According to DFT-HSE06, Ag5OF4 (I4/m, No. 87) has a sizes of the largest moments within atomic spheres (O) of 0.39 μB and a sizes of the largest moments within atomic spheres (Ag) of 0.12 μB.